Calculated properties

With SevenNet-0 (machine-learned potential), we obtain for Ta8Nb2CrMo (space group I4/mmm) (remark: without LO-TO splitting) a top zone-centre optical mode of 146 cm-1.
Calculations on Ca₆Si₂NF (space group Fm-3m, no. 225) with PBEsol (remark: without LO-TO splitting) yield a top zone-centre optical mode of 469 cm-1.
With MACE-MPA-0 (machine-learned potential), we obtain for Hf₃Ni₄Zn₂ (space group C2/m, no. 12) (remark: without LO-TO splitting) a top zone-centre optical mode of 195 cm-1.
Calculations on AgGeSeF (space group P4/nmm) with PET-MAD-S 1.6 (machine-learned potential) (remark: without LO-TO splitting) yield a top zone-centre optical mode of 259 cm-1.
With PET-OMat-S (machine-learned potential), we obtain for UAuP₂ (space group I4/mmm, no. 139) (remark: without LO-TO splitting) a top zone-centre optical mode of 325 cm-1.
Calculations on Rb₂NbBr₂I₄ (space group I4/mmm, no. 139) with SevenNet-0 (machine-learned potential) (remark: without LO-TO splitting) yield a top zone-centre optical mode of 225 cm-1.
Calculations on Ti₂FeCo (space group P4/mmm, no. 123) with SevenNet-l3i5 (machine-learned potential) (remark: without LO-TO splitting) yield a top zone-centre optical mode of 258 cm-1.
Calculations on Ru3Ni (space group Imm2) with HSE03 (remark: without LO-TO splitting) yield a top zone-centre optical mode of 269 cm-1.
With MACE-MPA-0 (machine-learned potential), we obtain for Mg₂ZnGeO₄ (space group C2/m, no. 12) (remark: without LO-TO splitting) a top zone-centre optical mode of 487 cm-1.
Calculations on In4BiSe3 (space group I4/mmm) with PET-MAD-S 1.6 (machine-learned potential) (remark: without LO-TO splitting) yield a top zone-centre optical mode of 149 cm-1.
Calculations on Sn₂PtTe₆ (space group P-3m1, no. 164) with BEEF-vdW (remark: without LO-TO splitting) yield a top zone-centre optical mode of 170 cm-1.
With r2SCAN, we obtain for TaMn₄Au (space group F-43m, no. 216) (remark: doubtful; without LO-TO splitting) a top zone-centre optical mode of 417 cm-1.